DFT results

An ordered monolayer of the phosphonic acid C6H7O3P (R-PO(OH)2 → RPO3H* + H*, R = phenyl, H* on a surface anion) on uncovered (110) surface of SnO2 with the rutile structure was studied in r2SCAN+rVV10 on rev-vdW-DF2 geometries (remark: not checked against measurements; sensitive to the slab's thickness; a small difference, which magnifies errors; at one density or more, a proton has passed between the heads, so the equation gives their average form; at one density or more, protons moved, so the layer isn't quite the equation's product), where its energy change per molecule added on taking the packing density from 2.33 to 3.11 per nm² (negative if energy is released) equals -2.4 eV.